SnTiBa2O6 (Fm-3m), (001)-plane biaxial strain: -2.25%, cell clamped out of plane | PBEsol (remark: without LO-TO splitting) | ω_max(Γ) 815 cm⁻¹
Mg2Ni3Y3N2 (R-3m) | PBEsol+DMFT | long-time d-shell moment in the paramagnet (maximum over sites) 0.058 μ_B | maximum instantaneous local moment of a d shell 0.995 μ_B | mass enhancement m*/m 1.146
AgPtF6 (R-3), initial structure: R-3 | SevenNet-l3i5 (machine-learned potential) | atomic volume 15 Å³/atom
Ti2WTaC4 (C2/m) | PBEsol | θD from elastic constants 699.8 K
Pb3Au2 (P6_3/mmc) | AM05 | atomic volume 26 Å³/atom
Sb2Ga2Se3Te3 (P2/m), under +5.4% shear between [010] and [100] | r2SCAN+D3(BJ) | average nearest-neighbor distance ⟨dNN⟩ 2.688 Å | minimum distance from Ga to its nearest neighbors 2.541 Å | first-shell Ga bond distance (max.) 3.046 Å
CrSrO2 (P4/mmm) | HSE06 | a-axis length 3.993 Å | unit-cell parameter c 3.432 Å | density 5.208 g/cm3 | average nearest-neighbor distance ⟨dNN⟩ 2.156 Å | minimum distance from Cr to its nearest neighbors 1.997 Å | first-shell Cr bond distance (max.) 1.997 Å
SnTi3 (Pm-3m), (110) in-plane biaxial strain of +1.2% | LDA | atomic volume 17 Å³/atom
Ga2IrPtBa (I-4m2) | LDA | density of states within about 0.2 eV of the Fermi energy 0.392 states/eV per atom
OsKOCl4 (C2/m), uniaxial strain ∥ [010]: +0.8% | rev-vdW-DF2 | net magnetization 0.1 μ_B/atom
MnEu2H6 (P-3m1) | r²SCAN (remark: doubtful: it relaxed to a cell whose proportions differ from the given one's by over 8%) | atomic volume 11 Å³/atom
Au2InSeS2 (Cc) | vdW-DF-cx | density of states within about 0.4 eV of the Fermi energy 0.211 states/eV per atom
Ga3AuSc3Ge2 (P-62m) | vdW-DF-cx | E_f -0.6 eV per atom
CoAu3Ni3 (Imm2) | PET-OMat-S (machine-learned potential) | E_f 0.1 eV per atom
Ni7Ti (P-6m2) | r²SCAN | a-axis length 4.995 Å | unit-cell parameter c 4.060 Å | density 8.684 g/cm3 | average nearest-neighbor distance ⟨dNN⟩ 2.459 Å
ordered Ge0.875Si0.125C (R3m) | rev-vdW-DF2 | E_f 0.8 eV per atom
Bi3Se3O2 (I4/mmm), under 6 GPa | r2SCAN+D3(BJ) | relative volume change -7.343 %
MoTaS2Se2 (P-6m2), -1.6% biaxial strain in the (0001) plane | r2SCAN+D3(BJ) | atomic volume 19 Å³/atom
InSiO (R-3m) | r²SCAN | atomic volume 16 Å³/atom
PbSn2S3 (P-3m1) | HSE06 | atomic volume 25 Å³/atom
ordered BaIn2.5Al1.5 (P-4m2), (001) in-plane biaxial strain of +1.5% | LDA (remark: doubtful) | density of states within about 0.2 eV of the Fermi energy 0.361 states/eV per atom
Pt7Co (Fm-3m) | r²SCAN | atomic volume 15 Å³/atom
Al5Ni6Ge (Cmmm) | SOGGA | density of states within about 0.4 eV of the Fermi energy 0.406 states/eV per atom
Mo4S3SeTe4 (P3m1), +3% biaxial strain in the (0001) plane | rev-vdW-DF2 | a-axis length 3.459 Å | unit-cell parameter c 26.15 Å | density 6.552 g/cm3 | average nearest-neighbor distance ⟨dNN⟩ 2.609 Å | minimum distance from Mo to its nearest neighbors 2.475 Å | first-shell Mo bond distance (max.) 2.719 Å